one-shot HSE06 on r2SCAN+rVV10 orbitals and geometries predicts that a free-standing (110) film of 10 cation layers cut from zinc blende (F-43m) AlN (4.4 x 4.4 x 4.4 Å reference cell for hkl, uncovered surfaces) (remark: not checked against measurements; the k-mesh can miss a band edge) has a two-surface average ionization energy (IE) of 6.49 eV, an E_ea averaged over the two sides of 2.47 eV and a calculated band gap (counting any surface states) of 4.0 eV.
r2SCAN+rVV10 predicts that an unsupported 5-cation-layer ZrO₂ (1̄11) slab cleaved from the monoclinic P21/c phase (F substituted for O at 2 F per O, 2 O replaced per 44 Å² on each face) (remark: not checked against measurements; the k-mesh can miss a band edge) has an IE (higher-E_vac face) of 9.08 eV, an ionisation energy I measured to the lower of the slab's two vacuum levels of 8.29 eV, an electron affinity referenced to the higher of the slab's two vacuum levels of 4.83 eV, an electron affinity E_ea of the termination with the lower vacuum energy of 4.04 eV and a calculated band gap (counting any surface states) of 4.2 eV.
HSE06 on r2SCAN+rVV10 geometries gives an unsupported 8-cation-layer Hf₀.₅Zr₀.₅O₂ (1̄01) slab cleaved from the monoclinic P21/c phase (lateral cell dimensions optimized, areas counted as cut, Hf and Zr on alternating atomic planes, nothing adsorbed) (remark: this method missed its lab check; the k-mesh can miss a band edge) an ionisation energy I from bulk E_v (mean of top and bottom faces) of 7.51 eV.
one-shot HSE06 on r2SCAN+rVV10 orbitals and geometries predicts that a free-standing (11-20) film of 5 cation layers cut from wurtzite (P63mc) ZnO (bare) (remark: not checked against measurements; the k-mesh can miss a band edge) has a two-surface average ionization energy (IE) of 7.27 eV, an E_ea averaged over the two sides of 4.23 eV and a calculated band gap (counting any surface states) of 3.0 eV.